compound  symmetry  method  remark  maximum zone-center phonon frequency (no LO-TO splitting) [cm⁻¹]
Mg3Li2Ge2Te6  R-3m, #166  r²SCAN+rVV10  without LO-TO splitting  342
Sn2Ga3Lu4CsO15  P3, #143  r²SCANh  without LO-TO splitting  683